DFT results

compound & symmetry & case & theory & result \\
\hline
AlB2-type ScB2 & P6/mmm & -1.6% biaxial strain in the (10-10) plane & CHGNet 0.3.0 (machine-learned potential) & strain energy per atom 3.906 meV atom⁻¹; average in-plane stress (tensile positive) -4.072 GPa \\
HfScCo4Si4 (hafnium scandium cobalt silicide) & Cmmm, no. 65 & - & DFT-LDA & calculated energy gap 0.0 eV \\
Rh-Cu-Al compound Rh2CuAl & P4/mmm, no. 123 & with the lattice vectors of Pt2CuAl & DFT-LDA & electronic density of states near the Fermi level (within about 0.2 eV) 1.192 states/eV per atom; average band velocity magnitude at E_F 2.764 10⁵ m/s \\
TiSiC2 & P3m1 & - & PET-MAD-S 1.6 (machine-learned potential) & compression modulus 188 GPa \\